Calculated properties

RuGa3 [P42/mnm] was studied in GLLB-SC, where its effective mass of electrons equals 0.77 m₀.
Within DFT-PBEsol, TaW3Mo2 [Cm] is found to have a volume per atom of 15.9 Å^3/atom.
Within DFT (LDA), HfCSi2Te8 [P3m1] is found to have a calculated Eg of 0.00 eV.
ordered Mg0.5Zn0.5SiO3 [R3] was studied in DFT-PBEsol, where its low-frequency dielectric constant equals 11.2.
Within RPBE+SOC, ordered Sc0.5In0.5N [P4/mmm] (+1% [001] uniaxial strain) is found to have a strain energy Es of 0.640 meV atom⁻¹ and a uniaxial stress (tension positive) of 1.762 GPa.
B1 PbS was studied in DFT (LDA), where its GH equals 35.58 GPa, its E_VRH equals 90.74 GPa, its elastic stiffness c11 equals 168.3 GPa, its elastic stiffness c12 equals 16.77 GPa, its elastic stiffness c44 equals 20.28 GPa and its Poisson's ratio from the Hill-averaged bulk and shear moduli equals 0.275. Experimentally, PbS (Fm-3m) has a shear modulus of 31.9 GPa (galena, 298 K, Voigt-Reuss-Hill average), a Young's modulus of 70.2 GPa (rock salt, ultrasonic sound velocity), a C11 of 124 GPa (galena, 298 K), a C12 of 29.8 GPa (cubic), a C44 of 24.8 GPa (cubic) and a Poisson's ratio of 0.28 (300 K, ultrasonic pulse-echo).
Within PET-OMAD-S (machine-learned potential), WReS2Se2 [R3m] (remark: doubtful: it includes the strain energy of another functional's geometry) is found to have an E_f of -0.49 eV/atom.
Within DFT-PBE, a free-standing 2D crystal of SnO (uniaxial strain εxx = +4.8%, x ∥ shortest lattice vector) is found to have a hole eff. mass (directional harmonic avg.) of 2.080 m₀, a strain energy Es of -0.295 meV atom⁻¹ and a σ2D (uniaxial, tensile positive) of 0.006 N/m.